DFT results

| Compound | Case | Theory | Remark | Result |
|---|---|---|---|---|
| In-Zn-O in the amorphous phase (In:Zn at. ratio 1:2) | O atom (bonded to 3 In and 1 Zn; 3.39 Å from the defect) at interstitial H (charge -1; as a hydroxyl; nearest metals Zn at 2.4 Å, Zn at 2.4 Å, In at 2.6 Å, In at 2.7 Å and Zn at 2.7 Å) | LAK on r2SCAN geometries | such values missed their lab check; a learned potential made the glass; it may ionize in a larger cell; metals trap two of the electrons, and in HSE06 such forms are almost never as stable as charge +1; includes a lasting rearrangement of the glass; the sign means little, as η is near 1 | ¹⁷O quadrupolar coupling constant C_Q 1.90 MHz |
| amorphous In2O3 | O atom (bonded to 3 In; 3.49 Å from the defect) at two interstitial H from a split H2 (charge 0; as one H on metal and a hydroxyl; the metals nearest to either H are In at 1.9 Å, In at 2.1 Å, In at 2.6 Å, In at 2.6 Å and In at 3.1 Å) | LAK on r2SCAN geometries | such values missed their lab check; a learned potential made the glass; includes a lasting rearrangement of the glass | ¹⁷O quadrupolar coupling constant C_Q 1.62 MHz |
| amorphous Ga2O3 | O atom (bonded to 3 Ga at 1.79 to 1.97 Å), pristine, quenched model 8 | r²SCAN | such values missed their lab check; a learned potential made the glass | ¹⁷O quadrupolar coupling constant C_Q 3.11 MHz; electric-field-gradient (EFG) asymmetry η 0.45 |
| amorphous oxide with a metal composition of In:Ga:Zn = 5:1:3 | O atom (bonded to 3 In and 1 Zn at 2.11 to 2.30 Å), pristine, quenched model 5 | HSE06 on r2SCAN geometries | such values missed their lab check; a learned potential made the glass | ¹⁷O quadrupolar coupling constant C_Q 3.59 MHz |
| amorphous oxide with a metal composition of In:Ga:Zn = 3:1:1 | O atom (bonded to 3 In and 1 Ga; 3.42 Å from the defect) at interstitial H (charge +1; as a hydroxyl; nearest metals Zn at 2.2 Å, In at 2.4 Å, In at 2.6 Å, Ga at 2.6 Å and In at 2.9 Å) | r²SCAN | such values missed their lab check; a learned potential made the glass | ¹⁷O quadrupolar coupling constant C_Q -2.65 MHz; electric-field-gradient (EFG) asymmetry η 0.88 |
| In-Zn-O in the amorphous phase (In:Zn at. ratio 1:5) | O atom (bonded to 2 In and 1 Zn; 3.88 Å from the defect) at interstitial H (charge -1; as H on metal; nearest metals Zn at 1.7 Å, Zn at 1.7 Å, Zn at 2.9 Å, Zn at 3.1 Å and Zn at 3.2 Å) | HSE06 on r2SCAN geometries | such values missed their lab check; a learned potential made the glass; usually not the lowest form at this charge | ¹⁷O quadrupolar coupling constant C_Q 4.53 MHz |
| amorphous oxide with a metal composition of In:Ga:Zn = 2:3:1 | O atom (bonded to 1 In, 2 Ga and 1 Zn; 3.25 Å from the defect) at interstitial H (charge -1; as a hydroxyl; nearest metals Ga at 2.4 Å, Ga at 2.5 Å, In at 2.6 Å, Ga at 2.7 Å and In at 2.9 Å) | HSE06 on r2SCAN geometries | such values missed their lab check; a learned potential made the glass; it may ionize in a larger cell; metals trap two of the electrons, and in HSE06 such forms are almost never as stable as charge +1 | ¹⁷O quadrupolar coupling constant C_Q 1.38 MHz |
| amorphous oxide with a metal composition of In:Ga:Zn = 1:3:2 | O atom (bonded to 3 Ga and 1 Zn; 3.87 Å from the defect) at interstitial H (charge +1; as a hydroxyl; nearest metals Zn at 2.2 Å, Zn at 2.4 Å, In at 2.6 Å, Zn at 2.6 Å and Ga at 2.9 Å) | r²SCAN | such values missed their lab check; a learned potential made the glass | ¹⁷O quadrupolar coupling constant C_Q -2.24 MHz; electric-field-gradient (EFG) asymmetry η 0.41 |
| amorphous oxide with a metal composition of In:Ga:Zn = 1:3:6 | O atom (bonded to 1 Ga and 3 Zn; 3.08 Å from the defect) at interstitial H (charge -1; as a hydroxyl; nearest metals Ga at 2.3 Å, Zn at 2.3 Å, Zn at 2.6 Å, Zn at 2.7 Å and Zn at 2.8 Å) | HSE06 on r2SCAN geometries | such values missed their lab check; a learned potential made the glass; metals trap two of the electrons, and in HSE06 such forms are almost never as stable as charge +1 | ¹⁷O quadrupolar coupling constant C_Q -4.29 MHz |
| amorphous oxide with a metal composition of In:Ga:Zn = 1:2:1 | O atom (bonded to 2 In and 2 Ga at 1.91 to 2.38 Å), pristine, quenched model 5 | HSE06 on r2SCAN geometries | such values missed their lab check; a learned potential made the glass | ¹⁷O quadrupolar coupling constant C_Q 3.97 MHz |
| amorphous Ga-Zn oxide (Ga:Zn = 1:2) | O atom (bonded to 2 Ga and 2 Zn; to 2 Ga and 1 Zn without the defect; 3.93 Å from the defect) at interstitial H (charge -1; as a hydroxyl; nearest metals Ga at 2.4 Å, Zn at 2.5 Å, Zn at 2.5 Å, Zn at 2.7 Å and Zn at 2.7 Å) | r²SCAN | such values missed their lab check; a learned potential made the glass; metals trap two of the electrons, and in HSE06 such forms are almost never as stable as charge +1; includes a lasting rearrangement of the glass | ¹⁷O quadrupolar coupling constant C_Q 2.99 MHz; electric-field-gradient (EFG) asymmetry η 0.58 |
| amorphous oxide with a metal composition of In:Ga:Zn = 1:4:1 | O atom (bonded to 1 In and 2 Ga; 3.05 Å from the defect) at interstitial H (charge +1; as a hydroxyl; nearest metals Ga at 2.3 Å, Ga at 2.4 Å, Zn at 2.5 Å, Zn at 2.6 Å and Ga at 3.1 Å) | HSE06 on r2SCAN geometries | such values missed their lab check; a learned potential made the glass | ¹⁷O quadrupolar coupling constant C_Q 5.88 MHz |
| amorphous In-Ga oxide (In:Ga = 3:1) | O atom (bonded to 4 In at 2.13 to 2.31 Å), defect-free, quenched sample 7 | HSE06 on r2SCAN geometries | such values missed their lab check; a learned potential made the glass; the sign means little, as η is near 1 | ¹⁷O quadrupolar coupling constant C_Q 2.03 MHz |
| In-Ga-O in the amorphous phase (In:Ga at. ratio 1:1) | O atom (bonded to 1 In and 2 Ga at 1.83 to 2.07 Å), pristine, quenched model 7 | r²SCAN | such values missed their lab check; a learned potential made the glass | ¹⁷O quadrupolar coupling constant C_Q 5.57 MHz; electric-field-gradient (EFG) asymmetry η 0.36 |
| amorphous oxide with a metal composition of In:Ga:Zn = 1:1:2 | O atom (bonded to 1 In, 1 Ga and 1 Zn; 3.80 Å from the defect) at interstitial H (charge +1; as a hydroxyl; nearest metals Zn at 2.4 Å, In at 2.6 Å, In at 2.7 Å, Zn at 2.9 Å and Zn at 3.0 Å) | r²SCAN | such values missed their lab check; a learned potential made the glass | ¹⁷O quadrupolar coupling constant C_Q 3.37 MHz; electric-field-gradient (EFG) asymmetry η 0.79 |
| In-Ga-O in the amorphous phase (In:Ga at. ratio 2:1) | O atom (bonded to 3 In and 1 Ga; 3.24 Å from the defect) at an O vacancy (charge 0; the missing O was bonded to 2 In and 2 Ga; nearest metals In at 1.7 Å, Ga at 1.7 Å, In at 2.1 Å, Ga at 2.9 Å and Ga at 3.6 Å) | r²SCAN | such values missed their lab check; a learned potential made the glass; includes a lasting rearrangement of the glass | ¹⁷O quadrupolar coupling constant C_Q -2.59 MHz; electric-field-gradient (EFG) asymmetry η 0.46 |
| amorphous InGaZnO4 (cooled at 270 K/ps) | O atom (bonded to 1 In, 2 Ga and 1 Zn; 3.44 Å from the defect) at interstitial H (charge +1; as a hydroxyl; nearest metals Zn at 2.3 Å, Zn at 2.6 Å, In at 2.7 Å, Ga at 2.7 Å and Zn at 2.7 Å) | r²SCAN | such values missed their lab check; a learned potential made the glass | ¹⁷O quadrupolar coupling constant C_Q 3.06 MHz; electric-field-gradient (EFG) asymmetry η 0.39 |
| amorphous In-Ga-Zn oxide (In:Ga:Zn = 4:2:3) | O atom (bonded to 2 In and 2 Zn; 2.43 Å from the defect) at an O vacancy holding one H (charge -1; as H on metal; the missing O was bonded to 3 In and 1 Zn; nearest metals In at 2.0 Å, In at 2.0 Å, Zn at 2.3 Å, In at 2.7 Å and Zn at 3.2 Å) | LAK on r2SCAN geometries | such values missed their lab check; a learned potential made the glass; it may ionize in a larger cell; metals trap two of the electrons, and in HSE06 such forms are almost never as stable as charge +1 | ¹⁷O quadrupolar coupling constant C_Q 3.41 MHz |
| amorphous oxide with a metal composition of In:Ga:Zn = 3:2:1 | O atom (bonded to 1 In, 1 Ga and 1 Zn at 1.86 to 2.04 Å), pristine, quenched model 5 | r²SCAN | such values missed their lab check; a learned potential made the glass | ¹⁷O quadrupolar coupling constant C_Q 3.91 MHz; electric-field-gradient (EFG) asymmetry η 0.84 |
| amorphous Ga-Zn oxide (Ga:Zn = 2:1) | O atom (bonded to 1 Ga and 2 Zn; 3.54 Å from the defect) at an O vacancy (charge 0; the missing O was bonded to 2 Ga and 2 Zn; nearest metals Zn at 2.1 Å, Ga at 2.2 Å, Ga at 2.2 Å, Zn at 2.3 Å and Ga at 3.5 Å) | HSE06 on r2SCAN geometries | such values missed their lab check; a learned potential made the glass | ¹⁷O quadrupolar coupling constant C_Q 5.46 MHz |
| Ga-Zn-O in the amorphous phase (Ga:Zn at. ratio 5:1) | O atom (bonded to 3 Ga; 3.54 Å from the defect) at interstitial H (charge -1; as H on metal; nearest metals Ga at 1.6 Å, Ga at 1.7 Å, Ga at 2.8 Å, Ga at 3.0 Å and Ga at 3.1 Å) | LAK on r2SCAN geometries | such values missed their lab check; a learned potential made the glass; usually not the lowest form at this charge | ¹⁷O quadrupolar coupling constant C_Q 5.31 MHz |
| In-Zn-O in the amorphous phase (In:Zn at. ratio 5:1) | O atom (bonded to 4 In; 3.52 Å from the defect) at interstitial H (charge -1; as a hydroxyl; nearest metals Zn at 2.4 Å, In at 2.6 Å, In at 2.6 Å, In at 2.7 Å and In at 2.9 Å) | r²SCAN | such values missed their lab check; a learned potential made the glass; metals trap two of the electrons, and in HSE06 such forms are almost never as stable as charge +1; includes a lasting rearrangement of the glass | ¹⁷O quadrupolar coupling constant C_Q 3.17 MHz; electric-field-gradient (EFG) asymmetry η 0.87 |
| Ga-Zn-O in the amorphous phase (Ga:Zn at. ratio 1:1) | O atom (bonded to 1 Ga and 2 Zn; 3.47 Å from the defect) at an O vacancy (charge 0; the missing O was bonded to 4 Zn; nearest metals Zn at 1.8 Å, Zn at 1.8 Å, Zn at 1.9 Å, Zn at 3.0 Å and Ga at 3.3 Å) | HSE06 on r2SCAN geometries | such values missed their lab check; a learned potential made the glass | ¹⁷O quadrupolar coupling constant C_Q 3.93 MHz |
| amorphous oxide with a metal composition of In:Ga:Zn = 5:1:6 | O atom (bonded to 2 In and 2 Zn; 2.55 Å from the defect) at an O vacancy with one H 2.1 Å away (charge -1; as H on metal; the missing O was bonded to 2 In and 2 Zn; the metals nearest to the vacant site are In at 1.4 Å, Zn at 2.2 Å, Zn at 2.6 Å, Zn at 2.7 Å and In at 2.7 Å) | LAK on r2SCAN geometries | such values missed their lab check; a learned potential made the glass; the structure isn't a minimum in HSE06; it may ionize in a larger cell; metals trap two of the electrons, and in HSE06 such forms are almost never as stable as charge +1 | ¹⁷O quadrupolar coupling constant C_Q 1.95 MHz |